According to PBEsol, on the structure from r²SCAN, LiCuI2 (I-42d, #122) has an electronic permittivity in PBEsol of 4.5.
According to PBEsol, on the structure from rev-vdW-DF2, BiSb3O6 (P1, #1) has an electronic permittivity in PBEsol of 5.4.
At the PBEsol, on the structure from r²SCAN+D4 level, scandium oxyiodide (Pmmn, #59) shows an electronic permittivity in PBEsol of 4.92.
According to PBEsol, on the structure from HSE06, NaLi2Cu3Te3 (Imm2, #44) has an electronic permittivity in PBEsol of 11.33.
At the PBEsol, on the structure from r²SCAN level, KNi2S3 (P-3m1, #164) shows an electronic permittivity in PBEsol of 13.61.